LaYN2 (P4/mmm) by PBE -> excess enthalpy over a mechanical mixture of Fm-3m LaN and Fm-3m YN 83.61 meV atom⁻¹